{"formula": "tetragonal Zn2PSe4", "sg": "I-42m", "xc": "LDA", "density of states within about 0.2 eV of the Fermi level [states/eV per atom]": 0.438}
{"formula": "tetragonal Sc4La", "sg": "I4/m", "xc": "HSE06", "density of states within about 0.2 eV of the Fermi level [states/eV per atom]": 1.218}
{"formula": "W4C3", "sg": "Cmmm", "xc": "HSE06", "density of states within about 0.2 eV of the Fermi level [states/eV per atom]": 0.280}
{"formula": "tetragonal CaNiGeSi2", "sg": "I4mm", "xc": "HISS", "density of states within about 0.2 eV of the Fermi level [states/eV per atom]": 0.221}
{"formula": "monoclinic NbW2CN2", "sg": "Cm", "xc": "HSEsol", "density of states within about 0.2 eV of the Fermi level [states/eV per atom]": 0.256}
{"formula": "trigonal HfSeTe", "sg": "P3m1", "case": "pressurized to 3 GPa", "xc": "rVV10", "density of states within about 0.2 eV of the Fermi level [states/eV per atom]": 0.234, "mean Fermi velocity [10⁵ m/s]": 3.838}
{"formula": "hexagonal Hf2ZnN", "sg": "P6_3/mmc", "case": "pressurized to 6 GPa", "xc": "rev-vdW-DF2", "density of states within about 0.2 eV of the Fermi level [states/eV per atom]": 0.392}
{"formula": "tetragonal LaYMo2B2N2", "sg": "P4mm", "xc": "LDA", "density of states within about 0.2 eV of the Fermi level [states/eV per atom]": 0.237}
{"formula": "tetragonal Ag4Pd4Ge", "sg": "I4/mmm", "xc": "PBEsol+SOC", "density of states within about 0.2 eV of the Fermi level [states/eV per atom]": 0.403}
{"formula": "rhombohedral Au3Cu2Sn", "sg": "R32", "xc": "HSEsol+SOC", "density of states within about 0.2 eV of the Fermi level [states/eV per atom]": 0.312}
{"formula": "orthorhombic Sc4As3S", "sg": "Cmmm", "case": "-2% (001) biaxial strain", "xc": "HSE06", "density of states within about 0.2 eV of the Fermi level [states/eV per atom]": 0.199, "energy relative to the unstrained cell [meV/atom]": 10.41, "mean in-plane stress, positive in tension [GPa]": -4.354}
{"formula": "YCu2Al3", "sg": "P6/mmm", "xc": "AM05", "density of states within about 0.2 eV of the Fermi level [states/eV per atom]": 0.252, "shear modulus (Hill average) [GPa]": 77.44, "Young's modulus (Hill average) [GPa]": 187.1, "elastic constant C11 [GPa]": 192.8, "elastic constant C12 [GPa]": 53.12, "elastic constant C13 [GPa]": 61.03}
{"formula": "tetragonal YRh2B2C", "sg": "I4/mmm", "xc": "AM05+SOC", "density of states within about 0.2 eV of the Fermi level [states/eV per atom]": 0.349}
{"formula": "monoclinic V5Ni", "sg": "P2/m", "case": "+0.5% (001) biaxial strain", "xc": "HSE06", "density of states within about 0.2 eV of the Fermi level [states/eV per atom]": 0.817, "energy relative to the unstrained cell [meV/atom]": 0.518, "mean in-plane stress, positive in tension [GPa]": 1.169}
{"formula": "W4MoC4", "sg": "I4/m", "case": "on the lattice of Ta4MoC4", "xc": "r2SCAN+rVV10", "density of states within about 0.2 eV of the Fermi level [states/eV per atom]": 0.460}
{"formula": "tetragonal MnSi2 (manganese disilicide)", "sg": "P4/mmm", "xc": "MS2", "density of states within about 0.2 eV of the Fermi level [states/eV per atom]": 0.362, "mean Fermi velocity [10⁵ m/s]": 2.355, "spin polarisation near the Fermi level [%]": -75.74, "largest spin moment on one atom [μB]": 0.752}
{"formula": "B19 TiPt", "sg": "Pmma", "case": "+3% uniaxial strain along [001]", "xc": "HSE06", "density of states within about 0.2 eV of the Fermi level [states/eV per atom]": 0.689, "mean Fermi velocity [10⁵ m/s]": 4.300, "energy relative to the unstrained cell [meV/atom]": 11.43, "uniaxial stress, positive in tension [GPa]": 7.636}
{"formula": "trigonal NbMoS3Se", "sg": "P3m1", "case": "ε_[11-20] = -1.5%, uniaxial", "xc": "SCAN+rVV10", "density of states within about 0.2 eV of the Fermi level [states/eV per atom]": 0.464, "energy relative to the unstrained cell [meV/atom]": 2.732, "uniaxial stress, positive in tension [GPa]": -2.709}
{"formula": "3R-TaSe2", "sg": "R3m", "case": "+1.5% shear strain between [1-100] and [11-20]", "xc": "rVV10", "density of states within about 0.2 eV of the Fermi level [states/eV per atom]": 0.845, "mean Fermi velocity [10⁵ m/s]": 2.511, "energy relative to the unstrained cell [meV/atom]": 0.810, "shear stress [GPa]": 0.739}
{"formula": "cubic ZrW", "sg": "Fd-3m", "xc": "PBEsol", "density of states within about 0.2 eV of the Fermi level [states/eV per atom]": 1.185, "mean Fermi velocity [10⁵ m/s]": 5.191}
{"formula": "orthorhombic NbW", "sg": "Cmmm", "xc": "vdW-DF-cx", "density of states within about 0.2 eV of the Fermi level [states/eV per atom]": 0.617, "mean Fermi velocity [10⁵ m/s]": 7.592, "Drude plasma energy (mean over directions) [eV]": 8.143, "resistivity times mean free path, ρλ (mean over directions) [10⁻¹⁶ Ω m²]": 6.732}
{"formula": "LuZrCu2Ga2", "sg": "P-6m2", "xc": "WC", "density of states within about 0.2 eV of the Fermi level [states/eV per atom]": 0.717}
{"formula": "VS2", "sg": "R-3m", "case": "+1.6% biaxial strain in the (0001) plane, other dimensions held", "xc": "TM", "density of states within about 0.2 eV of the Fermi level [states/eV per atom]": 0.429, "mean Fermi velocity [10⁵ m/s]": 3.356, "spin polarisation near the Fermi level [%]": 0.51, "largest spin moment on one atom [μB]": 0.711}
{"formula": "AuCoP", "sg": "P4/nmm", "xc": "LDA (VWN)", "density of states within about 0.2 eV of the Fermi level [states/eV per atom]": 0.826}
{"formula": "tetragonal AuPdSn", "sg": "P4/nmm", "xc": "LDA", "density of states within about 0.2 eV of the Fermi level [states/eV per atom]": 0.470}
{"formula": "Sc3As2", "sg": "R-3m", "xc": "PBEsol", "density of states within about 0.2 eV of the Fermi level [states/eV per atom]": 0.831, "shear modulus (Hill average) [GPa]": 27.67, "Young's modulus (Hill average) [GPa]": 72.89, "elastic constant C11 [GPa]": 122.5, "elastic constant C12 [GPa]": 35.30, "elastic constant C13 [GPa]": 41.70}
{"formula": "orthorhombic WCoCu", "sg": "Imm2", "case": "same cell size and shape as WCoPt", "xc": "PBEsol", "density of states within about 0.2 eV of the Fermi level [states/eV per atom]": 0.750, "mean Fermi velocity [10⁵ m/s]": 3.132}
{"formula": "tetragonal ordered MnIn0.5Al0.5", "sg": "P4/mmm", "xc": "PBEsol+SOC", "density of states within about 0.2 eV of the Fermi level [states/eV per atom]": 0.430, "largest spin moment on one atom [μB]": 2.435, "largest orbital moment on one atom, in size [μB]": 0.023}
{"formula": "vanadium aluminum carbide MAX phase", "case": "uniaxial ε_[1-100] = +4.5%, ε⊥ = 0", "xc": "HSE06", "density of states within about 0.2 eV of the Fermi level [states/eV per atom]": 0.461, "energy relative to the unstrained cell [meV/atom]": 24.20, "uniaxial stress, positive in tension [GPa]": 14.09}
{"formula": "tetragonal CaPtGeH", "sg": "P4/nmm", "xc": "r²SCAN", "density of states within about 0.2 eV of the Fermi level [states/eV per atom]": 0.395}
{"formula": "hexagonal yttrium disilicide", "case": "uniaxial ε_[0001] = +1.6%, ε⊥ = 0", "xc": "AM05", "density of states within about 0.2 eV of the Fermi level [states/eV per atom]": 0.580, "mean Fermi velocity [10⁵ m/s]": 7.013}
{"formula": "ZnScZr2", "sg": "P4mm", "xc": "LAK", "density of states within about 0.2 eV of the Fermi level [states/eV per atom]": 1.046, "mean Fermi velocity [10⁵ m/s]": 2.013}